DFT results

[DFT (r2SCAN)] SiO2/Si(111) abrupt interface with La substituted for Si, 0.49×10¹⁴ cm⁻² (remark: includes band bending; an idealized interface; this method failed its lab check): ΔV_dopant (electron energy, SiO2 − Si) = 0.25 eV
[r2SCAN+rVV10] rhombohedral AlF3(11-20)/ML WSe2 stack (remark: this method missed its lab check): total (electronic + ionic) dielectric constant of the film's bulk phase along the interface normal = 4.74, clamped-ion bulk permittivity of the film material in the film thickness direction = 1.98
[r2SCAN with HSE06 band edges] ZrSi2 contact to Si(110), with interfacial Mo (remark: this method failed its lab check): n-SBH = 0.52 eV, p-SBH = 0.59 eV
[r2SCAN+rVV10] P6/mmm SrPd5(10-10) on I-4 ZnAl2Se4(100) (remark: this method failed a lab check: work of separation): work of separation (WoS) = 1.63 J m-2
[r2SCAN+rVV10 with HSE06 band edges] hexagonal C(0001)/cubic RbBr(100) interface (remark: this method failed a lab check: a barrier's change between two metals on one substrate): n-SBH = 3.30 eV, p-SBH = 2.06 eV
[hybrid DFT (HSE06)] Si→S substitution at the NiSi2/Si(111) interface (type A), 1.95×10¹⁴ cm⁻² (remark: a lone dopant may differ; an idealized interface; the same calculation in r2SCAN failed its lab check): segregation energy E_seg from the NiSi2 interior = -1.21 eV, n-SBH shift relative to the undoped interface = -0.35 eV
[dielectric-dependent PBE0] amorphous DyInO3 gate dielectric on Si (remark: a learned potential made the glass; this method failed its lab check; 4f levels left out): computed insulator bandgap Eg = 3.835 eV
[r2SCAN+rVV10] cubic ZrMo2(100)/tetragonal Sr2TiO4(001) stack (remark: this method failed a lab check: work of separation): work of separation (WoS) = 1.86 J m-2
[r2SCAN+rVV10 with HSE06 band edges] Cm InGa3N4(010) [wurtzite (11-20)] on P63mc ZnO(11-20): valence band offset ΔEv (positive if lower in ZnO) = 1.00 eV, conduction band offset ΔEc (positive if lower in ZnO) = 0.66 eV
[r2SCAN+rVV10 with HSE06 band edges] orthorhombic Si2N2O(110) covered by cubic Ca3SnO(110): valence band offset ΔEv (positive if lower in Si2N2O) = 3.43 eV, conduction band offset ΔEc (positive if lower in Si2N2O) = -2.98 eV
[r2SCAN+rVV10] rhombohedral RbLuSe2(10-14)/hexagonal SrAs(10-10) stack: work of separation (WoS) = 0.69 J m-2, minimum interfacial distance = 2.82 angstrom, interface dipole = 0.04 eV
[r2SCAN+rVV10 with HSE06 band edges] F-43m BN(110) on Pnma GeSe(001): valence band offset ΔEv (positive if lower in GeSe) = -2.29 eV, conduction band offset ΔEc (positive if lower in GeSe) = 2.17 eV
[r2SCAN+rVV10] tetragonal ZrAl3(001)/hexagonal Tb(10-10) stack: work of separation (WoS) = 2.86 J m-2, minimum interfacial distance = 2.86 angstrom, work function difference (ZrAl3 minus Tb) = 0.78 eV
[r2SCAN+rVV10] orthorhombic SnWO4(010)/hexagonal LiNbO2(0001) stack: work of separation (WoS) = 0.99 J m-2, minimum interfacial distance = 1.94 angstrom, interface dipole = 2.27 eV
[r2SCAN+rVV10] C49-structured TiSi2(010)–Ca(001) interface: equilibrium interfacial distance d0 = 1.77 angstrom
[DFT (r2SCAN)] amorphous HfO2/largely disordered Al3Ti interface, with 7 O/nm² at the interface (remark: a learned potential made the glass; this method failed its lab check): effective work function of the metal on the dielectric = 3.546 eV
[r2SCAN+rVV10 with HSE06 band edges] SnO2(101)–Pd(001) interface: n-SBH = 0.30 eV
[r2SCAN+rVV10] orthorhombic Zr3AlN(021)/orthorhombic Zr3N4(100) stack: minimum interfacial distance = 2.04 angstrom, interface dipole = 0.56 eV
[r2SCAN+rVV10 with HSE06 band edges] cubic Si(110) covered by tetragonal AgInSe2(101): valence band offset ΔEv (positive if lower in Si) = -0.33 eV, conduction band offset ΔEc (positive if lower in Si) = -0.56 eV
[HSE06 + SOC] InAs/In0.1875Ga0.8125As0.1875Sb0.8125 heterostructure, pseudomorphic on GaP0.125Sb0.875(001): conduction band offset ΔEc (positive if lower in InAs) = 0.644 eV, valence band offset ΔEv (positive if lower in In0.1875Ga0.8125As0.1875Sb0.8125) = -0.568 eV, computed band gap of InAs = 0.310 eV, computed band gap of In0.1875Ga0.8125As0.1875Sb0.8125 = 0.386 eV
[r2SCAN with HSE06 band edges] Zr3Si2 contact to Si(100), with interfacial Te (remark: this method failed its lab check): n-SBH = 0.28 eV, p-SBH = 0.84 eV
[r2SCAN+rVV10 with HSE06 band edges] triclinic Nb2Se9(001) covered by cubic LiAlSi(100): valence band offset ΔEv (positive if lower in Nb2Se9) = 0.90 eV, conduction band offset ΔEc (positive if lower in Nb2Se9) = -0.12 eV
[DFT (r2SCAN)] amorphous Al2O3/TaSi interface (remark: a learned potential made the glass): separated-electrode WF = 4.335 eV, unrelaxed W_sep = 1.455 J m-2
[r2SCAN+rVV10 with HSE06 band edges] tetragonal BAsO4(100) covered by tetragonal HfSiO4(101): valence band offset ΔEv (positive if lower in BAsO4) = 4.31 eV, conduction band offset ΔEc (positive if lower in BAsO4) = 4.85 eV